DFT results

DFT-r2SCAN run on low-density non-crystalline InGaZnO4 (mass density 5.24 g/cm³), In atom (bonded to 5 O at 2.09 to 2.17 Å), melt-quench model no. 2, without defects (remark: such values missed their lab check, which had only other elements; a learned potential made the glass) finished: nuclear quadrupole interaction constant C_Q(¹¹⁵In) = 104 MHz, EFG tensor asymmetry = 0.69